perovskite SrIrO3 (space group Pnma), (001) surface, 5.5 Å film by DFT-r2SCAN -> mean distance to the nearest neighbour 2.048 Å, distance between the film's outermost nuclei 5.050 Å, shortest distance between two atoms 1.863 Å
(100)-oriented IrY₂Ge surface (space group No. 11), film 10.7 angstroms in thickness by DFT-r2SCAN -> mean distance to the nearest neighbour 2.745 Å, distance between the film's outermost nuclei 9.185 Å, shortest distance between two atoms 2.506 Å
(101̄0)-oriented Rh₃MgCa₂ surface (space group No. 194), film 4.7 angstroms in thickness by DFT-r2SCAN -> mean distance to the nearest neighbour 2.662 Å, distance between the film's outermost nuclei 3.579 Å, shortest distance between two atoms 2.426 Å
(010)-oriented IrTi₃ surface (space group No. 71), film 8.8 angstroms in thickness by DFT-r2SCAN -> mean distance to the nearest neighbour 2.602 Å, distance between the film's outermost nuclei 6.826 Å, shortest distance between two atoms 2.522 Å
(110)-oriented Zn₃AuIr₂ surface (space group No. 123), film 6.5 angstroms in thickness by DFT-r2SCAN -> mean distance to the nearest neighbour 2.583 Å, distance between the film's outermost nuclei 4.642 Å, shortest distance between two atoms 2.501 Å
(110)-oriented Cu₂PdPt surface (space group No. 225), film 10.5 angstroms in thickness by DFT-r2SCAN -> mean distance to the nearest neighbour 2.558 Å, distance between the film's outermost nuclei 8.466 Å, shortest distance between two atoms 2.537 Å
(001)-oriented Pd₄W surface (space group No. 87), film 9.6 angstroms in thickness by DFT-r2SCAN -> mean distance to the nearest neighbour 2.640 Å, distance between the film's outermost nuclei 7.787 Å, shortest distance between two atoms 2.554 Å
(001)-oriented Ga₅CrTi₆ surface (space group No. 71), film 12.0 angstroms in thickness by DFT-r2SCAN -> mean distance to the nearest neighbour 2.663 Å, distance between the film's outermost nuclei 10.05 Å, shortest distance between two atoms 2.548 Å
SnZrS₄ (space group No. 31), free-standing 2D crystal, thickness 1 layer by r2SCAN+rVV10 -> mean distance to the nearest neighbour 2.557 Å, height between the outermost atoms 2.919 Å, lattice constant a 3.657 Å, lattice constant b 6.411 Å
Sn₂ZrSe₆ (space group No. 162), free-standing 2D crystal, thickness 1 layer by HSE06+D3 -> mean distance to the nearest neighbour 2.702 Å, height between the outermost atoms 3.135 Å, lattice constant a 6.615 Å
(100)-oriented tricobalt boride surface (space group No. 62), film 12.7 angstroms in thickness by DFT-r2SCAN -> mean distance to the nearest neighbour 2.010 Å, distance between the film's outermost nuclei 12.09 Å, shortest distance between two atoms 1.916 Å
(112̄0)-oriented CuYS₂ surface (space group No. 156), film 3.9 angstroms in thickness by DFT-r2SCAN -> mean distance to the nearest neighbour 2.324 Å, distance between the film's outermost nuclei 2.521 Å, shortest distance between two atoms 2.234 Å
(112̄0)-oriented ordered InP₀.₈As₀.₂ surface (space group No. 166), film 3.9 angstroms in thickness by DFT-r2SCAN -> mean distance to the nearest neighbour 2.526 Å, distance between the film's outermost nuclei 2.485 Å, shortest distance between two atoms 2.514 Å
Ba2MgAu, (110) film, about 8 Å thick (on the ordered crystal's own axes), with Cu for the outermost Au by DFT-PBEsol -> mean distance to the nearest neighbour 3.349 Å, height between the outermost atoms 5.734 Å, distance from a replaced site to the nearest atom of the rest of the film 3.124 Å
(112̄0)-oriented TiCrSiN surface (space group No. 160), film 7.2 angstroms in thickness by DFT-r2SCAN -> mean distance to the nearest neighbour 2.109 Å, distance between the film's outermost nuclei 5.801 Å, shortest distance between two atoms 1.932 Å
(101)-oriented Al₃NiRu₂ surface (space group No. 123), film 8.4 angstroms in thickness by DFT-r2SCAN -> mean distance to the nearest neighbour 2.475 Å, distance between the film's outermost nuclei 7.235 Å, shortest distance between two atoms 2.396 Å
(010)-oriented In₃Au₆Sb₂ surface (space group No. 14), film 11.3 angstroms in thickness by DFT-r2SCAN -> mean distance to the nearest neighbour 2.755 Å, distance between the film's outermost nuclei 10.48 Å, shortest distance between two atoms 2.694 Å
(100)-oriented MoZrSi surface (space group No. 62), film 3.5 angstroms in thickness by DFT-r2SCAN -> mean distance to the nearest neighbour 2.554 Å, distance between the film's outermost nuclei 2.442 Å, shortest distance between two atoms 2.512 Å
(010)-oriented bismuth trioxide surface (space group No. 60), film 5.2 angstroms in thickness by DFT-HSE06 -> mean distance to the nearest neighbour 2.089 Å, distance between the film's outermost nuclei 4.874 Å, shortest distance between two atoms 2.052 Å
(010)-oriented Cr₂Y₂C₃ surface (space group No. 12), film 8.4 angstroms in thickness by DFT-r2SCAN -> mean distance to the nearest neighbour 2.048 Å, distance between the film's outermost nuclei 6.746 Å, shortest distance between two atoms 1.859 Å
orthorhombic CsO4I (space group Pnma), (001) surface, 21.6 Å film by DFT-HSE06 -> mean distance to the nearest neighbour 1.989 Å, distance between the film's outermost nuclei 19.78 Å, shortest distance between two atoms 1.762 Å
(100)-oriented Ca₂RbCl₅ surface (space group No. 71), film 4.2 angstroms in thickness by DFT-HSE06 -> mean distance to the nearest neighbour 2.761 Å, distance between the film's outermost nuclei 3.400 Å, shortest distance between two atoms 2.662 Å
In4GaNAs4 (space group I-4), (100) surface, 4.5 Å film by DFT-r2SCAN -> mean distance to the nearest neighbour 2.459 Å, distance between the film's outermost nuclei 3.700 Å, shortest distance between two atoms 2.213 Å
(112̄0)-oriented molybdenum monoarsenide surface (space group No. 187), film 8.3 angstroms in thickness by DFT-r2SCAN -> mean distance to the nearest neighbour 2.538 Å, distance between the film's outermost nuclei 7.439 Å, shortest distance between two atoms 2.509 Å
TlNbOF4 (space group C2), (100) surface, 13.9 Å film by DFT-PBEsol -> mean distance to the nearest neighbour 1.991 Å, distance between the film's outermost nuclei 12.86 Å, shortest distance between two atoms 1.778 Å
(0001)-oriented Pd₆La₂B surface (space group No. 164), film 21.2 angstroms in thickness by DFT-r2SCAN -> mean distance to the nearest neighbour 2.329 Å, distance between the film's outermost nuclei 18.93 Å, shortest distance between two atoms 2.122 Å
CoGe2 (space group C2/m), (100) surface, 3.6 Å film by DFT-r2SCAN -> mean distance to the nearest neighbour 2.319 Å, distance between the film's outermost nuclei 1.781 Å, shortest distance between two atoms 2.318 Å
(112̄0)-oriented La₃P₂ surface (space group No. 166), film 8.3 angstroms in thickness by DFT-r2SCAN -> mean distance to the nearest neighbour 2.825 Å, distance between the film's outermost nuclei 6.082 Å, shortest distance between two atoms 2.729 Å
(010)-oriented Ge₉C surface (space group No. 8), film 5.8 angstroms in thickness by DFT-r2SCAN -> mean distance to the nearest neighbour 2.270 Å, distance between the film's outermost nuclei 4.825 Å, shortest distance between two atoms 1.878 Å
K₂N₂Cl, film with its surfaces parallel to the (010) planes, ≈8-Å-thick layer with the outermost K substituted by Na, indices in the ordered crystal's lattice basis by DFT-PBEsol -> mean distance to the nearest neighbour 2.033 Å, height between the outermost atoms 6.003 Å, distance from a replaced site to the nearest atom of the rest of the film 2.478 Å
(112̄0)-oriented AuLaAs surface (space group No. 156), film 4.4 angstroms in thickness by DFT-PBEsol -> mean distance to the nearest neighbour 2.770 Å, distance between the film's outermost nuclei 2.598 Å, shortest distance between two atoms 2.624 Å
RhAg₂Cl₆ (space group No. 148), free-standing 2D crystal, thickness 1 layer by r2SCAN+D3(BJ) -> mean distance to the nearest neighbour 2.415 Å, height between the outermost atoms 2.724 Å, lattice constant a 6.496 Å